First-principles data

crystal  system  functional  remark  quadrupole coupling C_Q of ⁷¹Ga [MHz]
low-density a-InGaZnO₄ (ρ = 4.75 g/cm³)  Ga atom (bonded to 4 O at 1.81 to 1.86 Å), quenched, defect-free, sample ID 3  HSE06 on r2SCAN geometries  such values missed their lab check; a learned potential made the glass  12.0